According to HSE06, Zn substituting for Al (site 6 of 6) in CoCu3Al6 (P3m1) (1 in 18) has a DOS within ~0.4 eV of EF of 0.159 states/eV per atom.
At the r²SCAN+SOC level, the neutral Sr self-interstitial in SrCu2GeS4 (P3221) (calculated in a cell of 24 atoms) shows a theoretical largest gap near EF of 1.184 eV and a theoretical ε(lowest unoccupied) − ε(highest occupied) of 1.184 eV. Measurements on undoped SrCu2GeS4 (trigonal) find a band gap of 2.8 eV.
At the r²SCAN+SOC level, a (10-10)-oriented Sr6PtBi2 surface (P-62m) (22.9 Å slab) (remark: doubtful: it includes the strain energy of another functional's geometry) shows a specific surface energy of 0.4 J m⁻².
At the r²SCAN+D3(BJ) level, a (10-10)-oriented AuRhO2 surface (P63/mmc) (13.3 Å slab) shows an electron affinity χ of 4.8 eV.
According to HSE03+SOC, a (11-20)-oriented GaAl3N3As surface (P3m1) (4.9 Å slab) has a theoretical min. direct gap of 1.682 eV.
At the HSE06 level, a neutral O vacancy (3-fold site) in Sc6NbO12 (R-3) (38-atom cell, from the pure elements) (remark: doubtful: it includes the strain energy of another functional's geometry) shows an E_form of -2.8 eV.
At the r2SCAN level, a Pb atom occupying an Ag lattice site in La3Ag2Al7 (R-3m) (1/8 substitution) shows a DOS within ~0.4 eV of EF of 0.361 states/eV per atom.
At the rMS-RPBEl level, a (010)-oriented Hf2CoAu surface (P21/m) (6.2 Å slab) shows a work function φ of 3.8 eV.
At the rev-vdW-DF2 level, the (10-10) surface of MgY2Rh3 (P-3m1) (8.1 Å film) shows a work function φ of 3.7 eV.
According to r2SCAN, V3W3N4 (P4mm) has a length of lattice vector a of 2.897 angstrom, a unit-cell parameter c of 12.38 angstrom, a density of 12.15 g/cc, a mean nearest-neighbour (NN) spacing of 2.075 angstrom and a smallest interatomic separation of 2.059 angstrom.
At the HISS level, a neutral Ru-on-Hf antisite (site 2 of 3) in Hf5ZrRu6 (Cmmm) (calculated in a cell of 36 atoms) (remark: doubtful: the run may have ended in a false, metastable or unconverged electronic or spin state) shows a DOS within ~0.4 eV of EF of 0.201 states/eV per atom.
According to r2SCAN, a neutral O vacancy (site 4 of 4) in TiHf2NbO8 (P1) (36-atom cell, from the pure elements) (remark: doubtful: it includes the strain energy of another functional's geometry) has an E_form of 6.2 eV.
According to PET-OMAD-S (machine-learned potential), CuIrS2 (C2/m) has a lowest optical phonon frequency at Γ (imaginary shown as negative) of 68.23 cm-1.
At the revTPSS level, a neutral Ru-on-Mo antisite (site 2 of 2) in NbMo2RuN4 (P3m1) (calculated in a cell of 32 atoms) shows a DOS within ~0.4 eV of EF of 0.520 states/eV per atom.
According to r²SCAN+D3(BJ), a neutral interstitial O atom in Ba3Ca3As2P4 (P-62m) (36-atom simulation cell, with respect to the elemental phases) (remark: doubtful: it includes the strain energy of another functional's geometry) has an E_form of -3.6 eV.
According to LDA, a neutral Mg-on-Pd antisite in MgPdCuO4 (Imma) (calculated in a cell of 28 atoms) (remark: doubtful: the moment doesn't fit the electron count, so bands are partly filled on this k-mesh) has a net spin magnetisation per cell of 4.546 Bohr magnetons and a largest atomic spin magnetic moment of 0.580 Bohr magnetons.
According to PBEsol, a (110)-oriented RuPdAs surface (F-43m) (8.1 Å slab) has a specific surface energy of 1.6 J m⁻².
According to PBEsol, Ba2In2O5 (C2/m) has an electron effective mass m* of 0.29 m0.
According to HSE06, the (001) surface plane of sodium monophosphide (NaP) (P212121) (5.0 Å slab) has a valence band maximum below the vacuum level of 3.0 eV.
At the rev-vdW-DF2 level, a (001)-oriented VMo2 surface (I4/mmm) (4.6 Å slab) shows a net spin moment of 0.3 μB/atom.
At the r²SCAN+SOC level, Ni2AuIn2 (P3m1) shows a DOS within ~0.4 eV of EF of 0.538 states/eV per atom.
According to HSE06, a (101)-oriented Tl2SeI4 surface (I4/mmm) (17.6 Å slab) has an electron affinity χ of 3.7 eV.
At the r²SCAN+D3(BJ) level, Nb3VS12 (P1) (remark: doubtful: it includes the strain energy of another functional's geometry) shows a mixing energy relative to NbS3 and VS3 in the P-1 structure of 0.623 meV/atom.
At the PBEsol level, a (101)-oriented MoIr5Al4 surface (P4/mmm) (5.7 Å slab) shows a specific surface energy of 3.0 J m⁻².
According to BEEF-vdW, a neutral interstitial H atom in Sr4Zn3Si (Pmm2) (32-atom simulation cell, with respect to the elemental phases) (remark: doubtful: it includes the strain energy of another functional's geometry) has an E_form of -0.5 eV.
At the optB88-vdW level, a Ge atom occupying a Si lattice site (site 1 of 2) in TaSiC2 (Cm) (1/12 substitution) (remark: doubtful: it includes the strain energy of another functional's geometry) shows a substitution energy E_sub of 1.5 eV.
At the PBEsol level, a neutral B vacancy in BaYB12 (Fm-3m) (56-atom simulation cell, with respect to the elemental phases) shows an E_form of 3.9 eV.
According to HSE06, a neutral Ge vacancy (next to 1 Ge and 4 Ru) in Ca2Ru3CoGe4 (P-4m2) (calculated in a cell of 30 atoms) (remark: doubtful: the average over energy may be far from the value at the Fermi level itself, and can even change the other way) has a DOS within ~0.4 eV of EF of 0.345 states/eV per atom.
At the HSE06 level, P substituting for O (site 1 of 2) in hexagonal BaTiO3 (P63/mmc) (1 in 18) shows a theoretical largest gap near EF of 0.621 eV and a theoretical ε(lowest unoccupied) − ε(highest occupied) of 0.000 eV. In the lab, undoped BaTiO3 (perovskite, P4mm) shows a band gap of 3.3 eV (approximate).
According to r2SCAN, a neutral Ga-on-Cu antisite in TaCuGaAl (Pmmm) (32-atom cell) has a mean outward displacement of first-shell atoms from the defect site of 0.039 angstrom and a largest atomic shift in the host crystal of 0.087 angstrom.
According to r2SCAN, RhNiCu6 (P4/mmm) has a DOS within ~0.4 eV of EF of 0.743 states/eV per atom.
According to r2SCAN, a (100) film of YbCuSb2 (about 13 Å thick, with Lu for the outermost Yb) has a work function φ of 4.3 eV.